Calculated properties

formula, symmetry, system, functional, remark, ΔEf [eV]
2H-WSe2, P63/mmc, "neutral Se interstitial, under +0.5% of biaxial strain in the (0001) plane, 24-atom cell, W-rich", DFT (r2SCAN), doubtful: it includes the strain energy of another functional's geometry, 5.4
In3Ga3P2Sb4, P2, "neutral P vacancy (site 1 of 2), 24-atom cell, from the pure elements", DFT-PBE, doubtful, 1.5
InGaAl2N4, "Pm, monoclinic", "In_Ga^{0} center, 32-atom supercell, elemental reference states", BLYP, doubtful: it includes the strain energy of another functional's geometry, 2.0
La3LuO6, "Cm, monoclinic", "V_O^{0} center (site 5 of 6), 30-atom supercell, elemental reference states", DFT (LDA), -, 7.1
scheelite-type ZrGeO4, -, "Ge_Zr^{0} center, 24-atom supercell, elemental reference states", DFT (LDA), doubtful: it includes the strain energy of another functional's geometry, 8.4
MgCdZn2O4, "P3m1, trigonal", "V_O^{0} center (next to 1 Mg and 3 Zn), 32-atom supercell, elemental reference states", SevenNet-l3i5 (machine-learned potential), -, 4.6
GaAl6PAs6, "Imm2, orthorhombic", "Ga_i^{0} center, 28-atom supercell, elemental reference states", DFT-PBE, -, 2.6
In2Al2P3As, "R3m, rhombohedral", "V_Al^{0} center (next to 3 As and 1 P), 32-atom supercell, elemental reference states", DFT (r2SCAN), doubtful, 4.5
YRu2Si2, I4/mmm, "neutral Ru-on-Y antisite, 25-atom cell, from the pure elements", DFT (r2SCAN), -, 4.7
SiGe, "P-3m1, trigonal", "Si_Ge^{0} center, Si-rich environment, 36 atoms per supercell", SevenNet-0 (machine-learned potential), -, 0.0
CuO, "P4_2/mmc, tetragonal", "O_i^{0} center, O-rich environment, 32 atoms per supercell", DFT-PBEsol, doubtful, 1.7
GeSiO4, "Pmn2_1, orthorhombic", "Si_Ge^{0} center, 48-atom supercell, elemental reference states", DFT-PBE, doubtful: it includes the strain energy of another functional's geometry, -3.4